First-principles data

compound & functional & remark & surface-diffusion hop rate per path, lowest-barrier direction, 25 °C [s⁻¹] & surface-diffusion hop rate per path, lowest-barrier direction, 100 °C [s⁻¹] & surface-diffusion hop rate per path, lowest-barrier direction, 250 °C [s⁻¹] \\
\hline
Pt adatom on Au(111) & transition-state theory on r2SCAN+rVV10 & this method missed its lab check on barriers & 3.3e+09 & 1.2e+10 & 5.5e+10 \\